Calculated properties

| compound | space group | method | remark | energy of mixing from MgRh and MgAu in the Pm-3m structure [meV/atom] |
|---|---|---|---|---|
| Mg2RhAu | P4/mmm, no. 123 | PET-OMAD-S (machine-learned potential) | doubtful: the cell and its end members may not have kept one structure | -36.55 |